crystal, symmetry, case, theory, remark, result
Si on B's site beside an adatom of H in free-standing monolayer h-BN, -, -, rev-vdW-DF2, such values missed their lab check, (+1/0) charge transition level above the VBM -1.85 eV; vacuum-referenced (+1/0) charge transition level -7.82 eV
diamond-cubic Ge, Fd-3m, "B on Ge's site next to S on Ge's site, at the measured lattice, charge +1, C3v symmetry, atom: the defect's B, with 3 Ge as neighbours", r2SCAN, -, on-site force constant along the stiffest axis (all other atoms fixed) 14.1 eV/Å²; intermediate principal value of the onsite force-constant tensor Φii (all other atoms clamped) 14.1 eV/Å²; smallest eigenvalue of the on-site force-constant matrix with all other atoms held fixed 3.83 eV/Å²
TiN(111) capped by a complete NH layer occupying the next N layer's sites, -, "reaction N-H* + SiCl4 → N-SiCl3* + HCl (first ligand exchange), 0.93 nm² cell", r2SCAN+rVV10, -, new Si-N bond length in the product 1.67 angstrom
"single Cl atom on free-standing monolayer 1H-WSe2 with two Se vacancies, one per face, as close together as possible", -, at the transition state for passing through, rev-vdW-DF2 on r2SCAN+rVV10 geometries, bonds of the sheet break open, net spin moment 1 Bohr magnetons
layered hexagonal (held flat) GaN with Be on 16.7% of the cation sites and Zr on 16.7% of the cation sites, -, "stress-free, one quasi-random Ga32Be8Zr8N48 cell", r2SCAN+rVV10, not checked against measurements, energy relative to the wurtzite phase 290.8 meV per formula unit
Ru substituting for Sc at the coincidence interface of Al3Sc(111) with N-terminated WC-type TaN(0001), -, "most stable site, one solute atom per 0.87 nm², matched at 1:4 surface cells, rotated by 0°, TaN strained by -1.6% and -1.6%", r2SCAN, "an idealized interface, with no sites tried inside the TaN", d_min(Ru-Al) at the Ru solute 2.66 angstrom; Bader charge on the Ru solute atom -2.45 e; Voronoi volume VV of solute Ru 15.7 Å³
aqueous cleavage of the Si-O bond of Si(OSiH3)2(O⁻)-OSiH3 (a cluster model of SiO2 in an alkali) by H3PO4, -, "3 further explicit waters, etchant at 1 mol/L, associative path", ωB97M-V/SMD//B3LYP-D4, this method missed its lab check, "relative Gibbs energy of the pre-reactive complex (25 °C, separated reactants as zero) -45.4 kJ mol⁻¹; free energy of the Si–O bond-forming transition state TS1 relative to the isolated reactants at 25 °C -10.3 kJ mol⁻¹; Gibbs free energy of the intermediate (adduct) relative to the separated reactants at 25 °C -23.9 kJ mol⁻¹; ΔG(TS2, Si–O cleavage + H transfer) vs. separated reactants at 25 °C 8.1 kJ mol⁻¹; G(product complex) − G(separated reactants) at 25 °C -41.9 kJ mol⁻¹"
AlN (10-10) facet with one Al–NH2 bond per top Al and one N–H bond per top N, -, "reaction N-H* + AlH3(NMe3) → N-AlH2(NMe3)* + H2 (first ligand exchange), 0.93 nm² cell", HSE06-D3(BJ)//r2SCAN+rVV10, not checked against measurements; other bonds change too, "final-state energy with the by-product desorbed, referenced to the isolated reactants -1.89 eV; energy of the adsorbed products relative to the separated reactants, prior to desorption -1.96 eV; ΔE for desorption of the volatile product 0.08 eV"
"thermal ALD of CuAl2 on Al/Cu-terminated θ-CuAl2(101) from Cu(dmap)2, then AlI3, then H2", -, "doses: 10 Pa for 2 s then 100 Pa for 10 s then 100 Pa for 10 s, with 5 s purges, dmap: 1-dimethylamino-2-propoxide", a mean-field microkinetic model on optB88-vdW//rev-vdW-DF2 (worse than guessing on published processes), "this model missed its lab check; the precursor already loosens a ligand as it lands; the model has no sink for the precursor's carbon, so any that stays limits growth; saturation is unsure, as dense layers rebuild the surface; no growth of CuAl2, with solid C favoured; that may be false, as this functional puts deposition too far uphill", net growth per cycle (GPC) of Al at 100 °C 0.00 atoms/nm²; net growth per cycle (GPC) of Cu at 100 °C 0.00 atoms/nm²
Pca2₁ ZrO2 with Ca on 6.25% and Nb on 12.5% of the cation sites, -, "stress-free, one quasi-random Zr26Nb4Ca2O64 cell, uniform polarization reversal with the polar and spacer layers swapping roles", HSE06 on r2SCAN+rVV10 geometries, not checked against measurements, polarization reversal barrier 36.6 meV per formula unit
o-HfO2, "Pca21, #29", "N_O–N_O center, charge +3, spin 1/2, on the O site with 3 Hf at a mean 2.10 Å and the O site with 4 Hf at a mean 2.18 Å, about C1 symmetry, nucleus: N with 1 N at 1.17 Å and 2 Hf at 2.21 to 2.24 Å, part of the defect, 1.17 Å from the atom with the most spin", HSE06, the electron may be partly the host's own, ¹⁴N isotropic hyperfine coupling constant 0.03 MHz; ¹⁴N anisotropic hyperfine constant b (A∥ = a + 2b) 19.0 MHz; ¹⁴N nuclear quadrupole coupling constant 4.67 MHz; ηQ 0.02; atomic spin population (Voronoi partitioning) 0.314 electrons; spin-up minus spin-down s occupation in the atom's PAW sphere 0.003 electrons
amorphous oxide of Ga and Zn in the atomic ratio 5:1, -, "H atom (neighbours Ga at 1.68 Å (which has 4 O), Zn at 1.76 Å (4 O); nearest O at 2.43 and 2.51 Å) at an O vacancy with one H 2.3 Å away (charge 0; as H on metal; the missing O was bonded to 3 Ga; the metals nearest to the vacant site are Ga at 1.8 Å, Ga at 2.0 Å, Ga at 2.2 Å, Ga at 3.1 Å and Zn at 3.4 Å)", HSE06 on r2SCAN geometries, not checked against measurements; a learned potential made the glass; this form is never the stable one in HSE06, A_iso(¹H) 43.7 MHz; smallest-magnitude eigenvalue of the ¹H hyperfine matrix 41.3 MHz; ¹H A-tensor principal value (middle by absolute value) 41.8 MHz; largest-magnitude principal value of the ¹H hyperfine tensor 48.1 MHz
"tin-doped Hf0.5Zr0.5O2, antipolar orthorhombic phase (Pbca), dopant concentration 6.25% of cation sites", -, "clamped to the polar phase's (111) plane at -2% biaxial strain, in its own lowest orientation, one quasi-random Hf15Zr15Sn2O64 cell", r2SCAN+rVV10, -, O effective coordination number 3.4; average bond length lav of O 2.126 angstrom
solution equilibrium [Ga(H2O)6]^3+ + C5H10NO2S^- <=> [Ga(C5H10NO2S)(H2O)4]^2+ + 2 H2O with water as the solvent, -, "ligand, in any protonation state: L-methioninate", ωB97M-V/SMD//B3LYP-D4 with no outer waters, this method missed its lab check; the method's mean absolute error on like measurements is 9.3 log units, "log stability constant (log₁₀ K) at 25 °C 21.7; standard free energy of reaction (ΔG°_r, 25 °C) -123.6 kJ mol⁻¹"
cubic Y2O3, -, "Ge_Y–Si_Y center, charge +1, spin 1/2, on the Y site with 6 O at a mean 2.28 Å and the Y site with 6 O at a mean 2.28 Å, about C1 symmetry, nucleus: O with 1 Ge at 1.82 Å and 2 Y at 2.24 to 2.30 Å, 1.82 Å from the atom with the most spin", r2SCAN on HSE06 geometries, this charge is never the stable one, ¹⁷O quadrupolar coupling constant CQ -5.39 MHz; atomic spin population (Voronoi partitioning) 0.092 electrons
TiSi2, "Cmcm, #63", "bromine diffusing interstitially, at rest Br takes a site of Si and pushes that atom out", RPBE on rescaled r2SCAN geometries, "not checked against measurements; the lowest interstitial has a host atom off its site, which may take a high barrier to reach; the small cell strains the saddle, raising its energy; one hop wasn't confirmed by a DFT saddle, so a barrier may be higher; a lower path may have been missed; reaching this path from the most stable site may cost more", diffusion barrier in the (010) plane without zero-point correction 1.43 eV; migration energy Em within the (010) plane including r2SCAN ZPE 1.43 eV
Sb2Te3, "R-3m, #166", "tetradymite structure, in tension along [10-10], other stresses relaxed", r2SCAN+rVV10, -, lateral strain ε_lat normal to the plane containing the load axis and [-12-10] at 1% longitudinal tensile strain -0.4 %; lateral strain ε_lat normal to the plane containing the load axis and [-12-10] at 2.5% longitudinal tensile strain -1.1 %; lateral strain ε_lat normal to the plane containing the load axis and [-12-10] at 5% longitudinal tensile strain -2.4 %
ordered ZnSe0.25S0.75, "P-43m, #215", "point defect Si_i, an ordered alloy", r2SCAN with HSE06 band edges, a lower state may be missing; the guest may have taken a host atom's site, "maximum stable charge state, q_max 4 e"
Si-H bond cleavage in SiH(SiH3)2-H (Si cluster model) by aqueous F⁻, -, "no further explicit waters, etchant at 1 mol/L, associative path", LC-ωPBE-D3(BJ)/SMD//B3LYP-D4, "this method missed its lab check; no saddle was found, so a constrained structure stands in for it; in ωB97M-V/SMD it lies below a neighboring minimum, so is no barrier from that side; with so few waters the separated reactants lie too high, so the etchant seems too reactive", "Gibbs energy at 25 °C of the second transition state, where the silicon–hydrogen bond breaks, referenced to infinitely separated reactants 74.2 kJ mol⁻¹"
4H-SiC, "P63mc, #186", "As_Si–C_i center, 4H polytype, charge 0, Cs symmetry, local vibrational mode: the highest of 2, mainly a stretch of C-C", HSE06 at r2SCAN's lattice, -, harmonic vibrational wavenumber 1464 cm⁻¹
sphalerite (ZnS), -, "point defect S_Zn, net spin 0 μB at charge 0 and 1 μB at charge -1", DD-r2SCAN, a lower electronic state was found; such values missed their lab check, "vertical emission energy for radiative capture of an electron by the defect in charge state 0 0.54 eV; vertical optical ionization energy, electron to the conduction band, initial charge state -1 2.79 eV; Eem^vert (h⁺ capture, initial q = -1) 1.14 eV; vertical photoionisation energy for hole release from charge state 0 3.39 eV"
HCO on F-precovered Ru(0001) (11.8 F/nm²), -, 1.02 nm² cell, r2SCAN+rVV10//rev-vdW-DF2, the same calculation in rev-vdW-DF2 missed its lab check on clean surfaces; an adsorbed state may be short-lived, adsorption energy penalty vs. the clean surface (positive = weaker binding) 0.90 eV
bare InAs(110), -, "etch step *InBr + Br2(g) → *InBr-Br + Br (on 1 As), where Br is shared with In (Br2 splitting its Br-Br bond; once the site has reacted with 1 Br2), 1.57 nm² cell", HSE06-D3(BJ)//r2SCAN+rVV10, not checked against measurements; other bonds change too; the product isn't quite the equation's, reaction energy from the separated reactants to the product -2.41 eV
"In-doped MgZnO2 (Pmc2₁), 6.25% In_Zn, 1.3×10²¹ cm⁻³", -, "ordered alloy, periodic array of neutral dopants, at the undoped r2SCAN lattice, no spin-orbit coupling", TASK on r2SCAN geometries, "not checked against measurements; the mass is rough, as the band is strongly mixed", band velocity at the Fermi surface normalized to the undoped band's (corrected for the dopant array's band folding) 0.96